Calculated properties

Ge3≡Ge• dangling bond near the GeO2/Ge(001) interface, 1.5 Å into the Ge from interface 2, total charge 0, reaction: Ge-H + HF → Ge-F + H2
functional: HISS
remark: one path at one site in one model; the reactants have a lower arrangement; not checked against measurements
IS energy vs. isolated neutral passivated site + HF(g): 0.05 eV

zinc-blende Si0.5Ge0.5 (space group No. 216), Au on the Si site, an ordered alloy, charge +1, spin 1, about C1 symmetry, nucleus: Si with 4 Ge at 2.38 to 2.42 Å, 3.98 Å from the atom with the most spin
functional: PBEsol on HSE06 geometries
remark: the ground state is unsure; the isotropic part lacks core polarization
²⁹Si a_iso: -5.23 MHz
b(²⁹Si) (A∥ = a + 2b): -1.70 MHz

splitting of surface-bound SiI3 into surface-bound SiI2 and one iodine adatom on the nickel/silicon-terminated (010) face of NiSi (b the shortest axis, c the longest)
functional: harmonic transition-state theory on RPBE//rev-vdW-DF2
log₁₀(k_−1/s⁻¹), reverse step, per site with θ = 1 for each reacting adsorbate, T = 300 °C: 3.0

fluorinated α-Al2O3(0001), with 15.3 bridging F per nm², then modified (O replaced by 2 F: 1.5 per nm²), recoil ejection of AlF2 from the surface, kick along the outward normal to the group AlF2 as a whole, which has 3 Al-F bonds to the surface and whose Al lies 1.10 Å below the highest atom, 1.37 nm² cell at 0 K, one trajectory after a recoil of 11.42 eV
functional: r²SCAN molecular dynamics
largest displacement of any substrate atom when the AlF2 fragment breaks free of the surface: 1.16 Å

bixbyite Y2O3(111) fluorinated to 3.1 bridge-bonded F atoms nm⁻², Cl atom (in ClMoO2; bonded to Mo) of reacted MoO2Cl2 (split into ClMoO2 (on O and Y) and Cl (on Y)), adsorbate coverage of 0.52 per nm²
functional: r²SCAN ΔSCF on r²SCAN+rVV10 geometries
remark: not checked against measurements; other products may be lower
Cl 2p3/2 BE shift (reference: Cl attached to Mo in MoO2Cl2 vapor): -1.71 eV
initial-state contribution to the chlorine 2p3/2 chemical shift from chlorine bonded to molybdenum in MoO2Cl2 vapour: -0.68 eV
Cl 2p3/2 core-level shift minus its initial-state part, relative to Cl bonded to Mo in gas-phase MoO2Cl2: -1.03 eV

4H-silicon carbide, Ru on the Si site, 4H, charge state -1, S = 1/2, hexagonal Si site, approximately Cs symmetry
functional: DD-PBE0 on HSE06 geometries
total spin population on the C atoms: 0.31 electrons
total spin population on the Ru atoms: 0.42 electrons
total spin population on the Si atoms: 0.27 electrons

reaction Ru(dmbd)(CO)3(g) + Al(C2H5)3(g) → RuAl(s) + dmbd(g) + 3 C2H4(g) + 3 CO(g) + 3/2 H2(g), dmbd: 2,3-dimethylbutadiene
functional: ωB97M(2) with measured sublimation enthalpies and rev-vdW-DF2's formation energy of the solid
remark: the same calculation in ωB97M-V missed its lab check
enthalpy of reaction at 298 K: 3.59 eV

amorphous oxide with a metal composition of In:Ga:Zn = 2:1:3, In atom (neighbours O at 2.06, 2.09, 2.11, 2.23 and 2.23 Å; nearest metal Ga at 3.00 Å; 3.19 Å from the defect) at an O vacancy with one H 3.5 Å away (charge 0; as H on metal; the missing O was bonded to 1 Ga and 3 Zn; the metals nearest to the vacant site are Zn at 1.6 Å, Zn at 2.0 Å, Zn at 2.0 Å, Zn at 2.2 Å and Zn at 3.2 Å)
functional: LAK on r²SCAN geometries
remark: not checked against measurements; a learned potential made the glass; the isotropic part lacks core polarization; this form is never the stable one in HSE06
isotropic hyperfine parameter a for In-115: 33.0 MHz
principal hyperfine parameter Aii of ¹¹⁵In (smallest in magnitude): 23.0 MHz
intermediate-magnitude principal value of the ¹¹⁵In hyperfine tensor: 25.0 MHz
principal value of A(¹¹⁵In) with the largest magnitude: 50.0 MHz